DFT results

zinc-blende SiGe in F-43m, Ag on Si's site, an ordered alloy, charge -1, spin 1, about C3v symmetry, nucleus: Ag with 4 Ge at 2.44 to 2.51 Å, part of the defect and with the most spin | HSE06 (remark: transition-metal guests' couplings missed their lab check; the ground state is unsure; the orbital term is left out, and may be large) | b(¹⁰⁷Ag) (A∥ = a + 2b) 7.52 MHz